First-principles data

the MgPb$_{2}$Sn$_{2}$Se$_{5}$ (100) surface (Imm2) (film thickness 8.3 Å) was studied in HSE06, where its calculated VBM–CBM gap equals 1.51 eV.

Within HSE06, strontium replacing calcium ($\mathrm{Sr_{Ca}}$) in 6R-CaSi$_{2}$ (R-3m) (sublattice concentration 1/8) is found to have a density of states N(E) averaged over approximately E$_{F}$ ± 0.4 eV of 0.126 states/eV per atom.

Within HSE06, RuO$_{2}$ (Pa-3) is found to have a density of states N(E) averaged over approximately E$_{F}$ ± 0.4 eV of 0.282 states/eV per atom.

Within HSE06, La4CoTe2 (I4/mmm) (remark: doubtful: it includes the strain energy of another functional's geometry) is found to have a formation energy per atom of -0.92 eV per atom.

chalcopyrite AgAlSe$_{2}$ (I-42d) was studied in HSE06, where its mass density equals 4.914 g/cm3, its mean nearest-neighbour (NN) spacing equals 2.466 angstrom, its lattice parameter along the a axis equals 6.007 angstrom, its unit-cell edge length c equals 10.97 angstrom and its average nearest-neighbor distance around Se (CN = 4) equals 2.535 angstrom. As measured, it has a density of 5.07 g/cm³ (chalcopyrite, X-ray) and a = 5.968, c = 10.77 Å (chalcopyrite, 298 K).

the BaAsF (001) surface (Cmcm) (film thickness 8.7 Å) was studied in r²SCAN, where its work function equals 3.01 eV.

Within SCAN, MnSn$_{2}$SbO$_{8}$ (Cmmm) is found to have a density of states N(E) averaged over approximately E$_{F}$ ± 0.4 eV of 0.061 states/eV per atom, a spin polarization P close to the Fermi level of 99.96 % and a max. atomic spin moment m$_{s}$ of 3.679 Bohr magnetons.

Within HISS, the (11-20) surface of KMgSbCl6 (P312) (13.4 Å film) is found to have a calculated minimum direct band gap of 4.686 eV.

the Hf$_{4}$NbN$_{5}$ (001) surface (I4/m) (film thickness 9.0 Å) was studied in HSE06, where its calculated VBM–CBM gap equals 0.00 eV.

Titanium replacing scandium ($\mathrm{Ti_{Sc}}$) (site 2 of 2) in Sc$_{4}$In$_{2}$AlN$_{7}$ (C2/m) (sublattice concentration 1/8) was studied in mBJ, where its calculated largest energy gap near the Fermi level equals 1.550 eV and its calculated E$_{LUMO}$ − E$_{HOMO}$ equals 0.000 eV.

A neutral gallium self-interstitial ($\mathrm{Ga_{i}}$) in LiGaAs$_{2}$O$_{7}$ (C2) (supercell size: 33 atoms) was studied in r²SCAN, where its largest displacement of a host atom equals 1.738 angstrom.

Rhenium replacing calcium ($\mathrm{Re_{Ca}}$) in triclinic CaGe$_{2}$O$_{5}$ (sublattice concentration 1/4) was studied in HSE06, where its calculated largest energy gap near the Fermi level equals 2.048 eV, its calculated E$_{LUMO}$ − E$_{HOMO}$ equals 0.446 eV, its M$_{tot}$ per cell equals 3 Bohr magnetons and its max. atomic spin moment m$_{s}$ equals 1.778 Bohr magnetons.

Within PBEsol+D3, a neutral S vacancy in Zn4STe3 (Amm2) (32-atom cell, from the pure elements) (remark: doubtful: it includes the strain energy of another functional's geometry) is found to have an E$_{f}$ of 4.24 eV.

Within HSE06, Sb substituting for Se in NpOSe (P4/nmm) (1 in 8) (remark: doubtful: it includes the strain energy of another functional's geometry) is found to have an energy of substitution of -1.29 eV.

Within TM, indium replacing scandium ($\mathrm{In_{Sc}}$) in wolframite-type ScTaO$_{4}$ (sublattice concentration 1/8) is found to have a calculated largest energy gap near the Fermi level of 4.071 eV and a calculated E$_{LUMO}$ − E$_{HOMO}$ of 4.071 eV.

PtNiCu6 (C2/m) was studied in HSE06 (remark: doubtful: it includes the strain energy of another functional's geometry), where its formation energy per atom equals -0.04 eV per atom.